First-principles data

At the r²SCAN+rVV10 with HSE06 band edges level, Cd-site In in ordered CdSe0.25S0.75 (R3m) (site 3a at 0 0 0) shows a (0/+1) CTL above the VBM of 1.69 eV and a donor ionization energy (0/+1) of 0.02 eV.

According to r²SCAN+rVV10, MgHg2Te3(010) surface (Cc) (terminated by MgHgTe2 over Hg2Te2) has an isotropic surface stress f (tensile positive) of 0.4 N/m.

At the r²SCAN level, F(i) migration in wurtzite ZnO (q = -1) (remark: this method missed its lab check) shows an energy barrier for diffusion within the (0 0 1) plane of 0.72 eV.

According to r²SCAN, ZnPtF6(01-12) surface (R-3) (terminated by a half-occupied layer of F over 2 F and ZnPt) has a surface energy per unit area of 0.43 J/m2.